Simulation summary

Formula, Space group, experimental value, Method, Calculated band gap [eV]
Cu2CdGeSe4, Pmn21, "band gap = 1.2 eV (wurtz-stannite, 300 K, direct)", HSE06, 0.94
La3YSc4O12, Pm, -, r2SCAN, 4.60
Mg7HgCd8Te8Se8, P1, -, DD-r2SCANH with spin-orbit coupling, 1.81
CaAl2O4, P2_1, -, an optimally tuned hybrid, 7.82
SrYScTe4, P2/m, -, HSE06+D3, 0.82
D03 Ta3W, Fm-3m, -, revTPSS, 0.00
Mg4Mo2O9, C2/c, -, HSE06, 1.84
Zn2SnO4, I-42d, -, HSE06, 2.69
CsCOF3, P2_1/c, -, HSE06, 8.30
wurtzite ZnS, P63mc, "band gap = 3.91 eV (2H, 2 K, gap at Gamma)", HSE06, 3.49
wurtzite-stannite Cu2CdSiS4, -, band gap = 2.45 eV (orthorhombic), HSE06 with spin-orbit coupling, 2.33
Cd2Si2AsP3, C2, -, DD-r2SCANH with spin-orbit coupling, 1.98
W17O47, P2/m, -, HSE06, 0.00
AgCu2PS4, Pmn21, -, HSE06+D3, 2.64
Sc6SeS3, P21/m, -, r2SCAN, 0.00
Ag2HgSiSe3S, Cm, -, r2SCAN+rVV10, 0.63